Simulation summary

formula & space group & system & theory & remark & result \\
\hline
the gas-phase dissociative electron attachment e⁻ + InMe2(AsH3) → InMe(AsH3)⁻ + CH3 & - & - & B2GP-PLYP-D3(BJ)//ωB97X-D3(BJ) & not checked against measurements & 0 K thermochemical threshold energy 0.95 eV \\
orthorhombic OsB2 & Pmmn & r2SCAN structure, axes a < c < b & LAK + Boltzmann transport with a constant relaxation time & the same calculation in r2SCAN missed its lab check on Hall coefficients for a constant mean free path; the mean Hall coefficient's sign depends on the scattering that is assumed & ordinary low-field Hall coefficient R$_H$ for B ∥ a at 295 K (negative for electrons) 0.497 ×10⁻¹⁰ m³/C; ordinary Hall effect (OHE) coefficient in a weak b-axis magnetic field at 295 K (negative for electrons) 0.543 ×10⁻¹⁰ m³/C; low-field ordinary Hall coeff. (295 K, B ∥ c, n-type negative) 3.39 ×10⁻¹⁰ m³/C; orientationally averaged weak-field ordinary Hall coefficient at 295 K 1.48 ×10⁻¹⁰ m³/C \\
SiO* → O* + Si* on Rh(211) & - & - & rev-vdW-DF2 & - & transition-state O–Si bond length for the bond being broken 2.46 Å; rigid-slab imaginary frequency at the first-order saddle point, given as a positive number 185 cm-1; net adsorbate charge at the transition state from Bader analysis 0.05 e; zero-point energy correction to the forward activation energy -0.03 eV \\
amorphous InGaZnO4 of low density (5.24 g/cm³) & - & Zn atom (neighbours O at 1.87, 1.91 and 1.99 Å; H at 1.74 Å; nearest metal Ga at 2.84 Å; 1.74 Å from the defect) at interstitial H (charge 0; as H on metal; nearest metals Zn at 1.7 Å, Zn at 1.8 Å, In at 3.0 Å, Zn at 3.1 Å and Ga at 3.5 Å) & LAK on r²SCAN geometries & a learned potential made the glass; the structure isn't a minimum in HSE06; the isotropic part lacks core polarization; this form is never the stable one in HSE06 & ⁶⁷Zn Fermi contact coupling constant -19.3 MHz; principal value of A(⁶⁷Zn) with the smallest magnitude 5.1 MHz; intermediate-magnitude ⁶⁷Zn A-tensor principal component -27.0 MHz; ⁶⁷Zn HFC tensor principal value of greatest magnitude -36.1 MHz \\
α-quartz SiO$_2$ & - & $\mathrm{Al_{Si}}$-$\mathrm{Cu_{i}}$ complex, defect charge 0, C1 point symmetry & RPBE at r²SCAN's lattice & - & average Al–O bond length over 2 bonds to the defect Al 1.717 Å \\
vacancy-compensated Cd-doped Pca2₁ Hf$_{0.5}$Zr$_{0.5}$O$_2$, Cd on 6.25% of cation sites and vacancies on 3.12% of O sites & - & mechanically free, single Hf$_{15}$Zr$_{15}$Cd$_2$O$_{62}$ SQS, monodomain, long axis as 1, polarization as 3, sign of P taken from the fluorite reference & HSE & not checked against measurements & elastic constant C$_{11}$ 339 GPa; elastic constant C$_{22}$ 375 GPa; elastic constant C$_{33}$ 382 GPa; elastic constant C$_{23}$ 129 GPa; elastic constant C$_{13}$ 109 GPa; elastic constant C$_{12}$ 134 GPa \\
Mo & Im-3m & Si on Mo's site at the ⟨100⟩ edge dislocation, Burgers vector ⟨100⟩, line along ⟨011⟩, glide plane (011), one defect per 8.9 Å of line & GGA-PBEsol & - & shortest bond length of Si at the dislocation core 2.49 Å; net charge of Si at the dislocation core from Löwdin population analysis -0.32 e; lowest-energy site to core center distance 1.7 Å; excess Voronoi cell volume at its preferred segregation site in the solute-free core -6.2 % \\
a shorted capacitor of polar (Pca21) Hf0.5Zr0.5O2 (001) between Rh(001) electrodes & - & 8 cation planes thick, ordered alloy, fcc Rh strained to fit the film, abrupt single-domain model, polarization counted from cubic fluorite & r²SCAN+rVV10 & not checked against measurements; the electrode is strained by up to 6.2%; an electrode reconstructed & polarization along the film normal for the mid-film structure at zero electric field, with respect to cubic fluorite 61.0 μC cm⁻²; electric flux density at the center of the film 62.1 μC cm⁻²; ε$_{zz}$ at the film center (relative to bulk at the same in-plane lattice) -0.3 % \\
gas-phase ion-pair formation e⁻ + Ni(MeCp)H → Ni(MeCp)⁺ + H⁻ + e⁻ & - & - & r²SCAN-D4//ωB97X-D3(BJ) & not checked against measurements; a ground state's spin is unsure & 0 K thermochemical threshold energy 8.89 eV \\
CH$_3$C* → CH$_2$C* + H* on the Al-terminated θ-CuAl$_2$(001) surface & - & - & harmonic transition-state theory on RPBE//rev-vdW-DF2 & the surface itself rearranges & log10(k$_f$/s⁻¹) at 200 °C -0.9; log10(k$_f$/s⁻¹) at 300 °C 1.5; log10(k$_f$/s⁻¹) at 400 °C 3.2; 300 °C reverse rate constant per site at unit coverages, log10(k/s⁻¹) 7.5 \\
reaction Al(CF$_3$)Cl(g) → AlCl(g) + CF$_3$(g) & - & - & PBE0-D3(BJ)//ωB97X-D3(BJ) & not checked against measurements & 0 K bond dissociation energy 1.29 eV \\
reaction PO$_2$(OH)(g) + e⁻ → PO(OH)(g) + O⁻(g) & - & - & CCSD(T)//ωB97X-D3(BJ) & not checked against measurements & 0 K thermochemical threshold energy 3.52 eV \\
Hf-substituted SnO$_2$ (P42/mnm, 3.12% of the Sn sublattice, dopant concentration 8.6×10²⁰ cm⁻³) & - & regularly spaced neutral dopants, constrained to the pristine r2SCAN cell, no SO coupling & r²SCAN & not checked against measurements & valence-band shift ΔE$_v$ relative to the undoped crystal, aligned at the host cores 0.000 eV; unfolded spectral weight of the valence band maximum 100 %; hafnium character of the valence band edge 0.0 %; energy shift of the bottom of the conduction band on doping, with the cores of the host atoms lined up 0.117 eV; Bloch spectral weight of the CB edge 97 %; Hf share of the CB edge 0.6 % \\
Sb solute occupying a host-atom site in the Σ5 (310)/[001] symmetric tilt GB of fcc Cu & - & 1 Sb atom per 0.20 nm² of GB, loaded normal to the GB at 0 K, lateral dimensions fixed, 40-site bicrystal, minimum width 3.6 Å, GB spacing 12 Å, strain relative to the clean bicrystal length, tension positive & RPBE & - & normal stress at 0% elongation -4.5 GPa; normal stress at 3% elongation -0.1 GPa; normal stress at 6% elongation 3.7 GPa; normal stress at 9% elongation 6.7 GPa; normal stress at 12% elongation 9.0 GPa; normal stress at 15% elongation 10.6 GPa \\
adsorbed CF$_3$COOH on the clean (001) surface of C54-TiSi$_2$ & - & undissociated, 0.64 molecules/nm² & r²SCAN+rVV10 & not checked against measurements; the thin slab distorts; the surface is metastable, as it has a lower form & adsorption energy (negative if bound) -2.68 eV \\
t-phase Hf$_{0.5}$Zr$_{0.5}$O$_2$ (space group P42/nmc) with 12.5 cation% La and 12.5 cation% Ta & - & σ = 0, single SQS configuration, Hf$_{12}$Zr$_{12}$La$_4$Ta$_4$O$_{64}$ & r²SCAN+rVV10 & not checked against measurements; the tetragonal cell is distorted, and is tetragonal only on average; the atoms moved further after the cell was relaxed, which leaves some stress & Hill-averaged bulk modulus 189 GPa; Hill average of the shear modulus, μ$_H$ 67 GPa \\